Boltzmann equation in PET-MAD, on a structure that the potential relaxed and DFT didn't gives tetragonal Al$_2$Os in I4/mmm (temperature: 300) a share of the lattice thermal conductivity that is tunnelling between modes at 300 K by the Boltzmann equation in a learned potential of 0.00 %, a share of the heat-carrying phonons' scattering that is by four-phonon collisions at 300 K by the Boltzmann equation in a learned potential of 4.0 %, a free path beyond which half of the heat is carried at 300 K by the Boltzmann equation in a learned potential of 66.5 nm, a lattice thermal conductivity along a at 300 K by the Boltzmann equation in a learned potential of 24.20 W/(m K), a lattice thermal conductivity along b at 300 K by the Boltzmann equation in a learned potential of 24.20 W/(m K) and a lattice thermal conductivity along c at 300 K by the Boltzmann equation in a learned potential of 19.80 W/(m K).